Computed values

Compound, Space group, System, Functional, Remark, Result
o-HfO₂, "Pca2₁, orthorhombic", "F-Sc pair (F_O–Sc_Hf), most stable geometry for each charge state", HSE06, not checked against measurements, (0/2−) level relative to the valence band maximum 5.65 eV; pressure coefficient of the (0/-2) transition level relative to the valence band maximum 15 meV/GPa; pressure derivative of the (0/-2) level depth below the conduction-band minimum -6 meV/GPa
single Co adatom at a close-packed step of Nb(110), -, -, transition-state theory on r²SCAN+rVV10 with PBEsol's prefactor, this method missed its lab check on barriers; functionals disagree on its spin; the slab's magnetism may be an artefact, k_edge per path for hopping along the step foot (T = 25 °C) 1.6e+06 s⁻¹; k_edge per path for hopping along the step foot (T = 100 °C) 2.8e+07 s⁻¹; k_edge per path for hopping along the step foot (T = 250 °C) 7.4e+08 s⁻¹; k_edge per path for hopping along the step foot (T = 400 °C) 4.5e+09 s⁻¹
Rh, "Fm-3m, cubic", "(11 9 -1)-oriented surface, unreconstructed (110) vicinal", PBEsol, not checked against measurements, electron work function 4.70 eV
hydroxylated hexagonal La₂O₃(0001) surface with 10.0 OH/nm², -, "band of the O-H stretch of hydrogen-bonded OH bonded to three La (one mode per cell) at the reacting site after the step O-H* + MoO2Cl2 → O-MoO2Cl* + HCl, computational cell 1.2 nm² in area", PBEsol, "not checked against measurements; one of several forms of this termination; the product may have lower forms; rough, from few k-points", IR intensity per cell summed over both in-plane directions 390 km/mol